DFT results

r²SCAN+D4 predicts that the (40-1) surface of NbPtMoS7 (C2/m) has a γ_surf of 0.2 J/m².
RPBE predicts that a (103) slab of Au4Cu3 (I4/mmm, #139) has a γ_surf of 0.8 J/m².
r²SCAN predicts that a (100) slab of Ti2SrO5 (Pnma, #62) has a γ_surf of 0.8 J/m².
r²SCAN gives a (10-17) slab of Hf4C3 (R-3m, #166) a γ_surf of 2.0 J/m².
r²SCAN predicts that a (011) slab of UCd3O6 (P2_1/c, #14) has a γ_surf of 1.0 J/m².
r²SCAN predicts that a (010) slab of NiMg11Y (C2/m, #12) (non-spin-polarized) has a γ_surf of 0.8 J/m².
r²SCAN gives a (110) slab of monoclinic silver(II) oxide (remark: may be polar) a γ_surf of 0.9 J/m².
r²SCAN predicts that a (112) slab of Ga2NiSc (Cmcm, #63) (non-spin-polarized) has a γ_surf of 1.6 J/m².
r²SCAN+rVV10 predicts that a (10-2) slab of Cs2AsTe3 (P2_1/c, #14) has a γ_surf of 0.3 J/m².
r²SCAN predicts that a (110) slab of LiMgPdSn-type AlCoFeTi (non-spin-polarized) has a γ_surf of 3.0 J/m².
r²SCAN predicts that the (11-23) surface of Zr2Ni3Si (P63/mmc) (no spin) has a γ_surf of 2.2 J/m².
r²SCAN gives the (31-1) surface of Cu2CdSnTe2S2 (C2) (remark: may be polar) a γ_surf of 0.4 J/m².